We ran r²SCAN on Sn substituting for In in Ti3InN (Pm-3m) (1 in 8) (remark: doubtful: the cells may be in different spin or electronic states, so their differences needn't come from the stated change) and found that its cell parameter a is 4.191 Å, its average nearest-neighbor distance at the 12-coordinate dopant site is 2.926 Å and its relative change in volume per atom is 0.705 %.
We ran PBEsol on a P<sub>S</sub> center (3-fold site) in rhombohedral Ti<sub>4</sub>MgS<sub>8</sub> (No. 166) (1 in 32) and found that its substitution energy E<sub>sub</sub> is 1.86 eV.
When Li substituting for Ag (next to 8 Ag, 2 In and 2 Sb) in Ag6InSb (P4/mmm) (1 in 24) is calculated with PBEsol, the substitution energy E<sub>sub</sub> is -0.75 eV.
When a neutral Cu<sub>Te</sub> center in orthorhombic Cu<sub>2</sub>Rb<sub>2</sub>STe (No. 38) (36-atom cell) is calculated with PBEsol (remark: doubtful), the calculated largest eigenvalue gap in the neighborhood of the Fermi level is 0.610 eV.